First-principles data

## Pd4Ag5Sn3 (space group P3m1)
PBE results
DOS within ~0.4 eV of EF: 0.350 states/eV per atom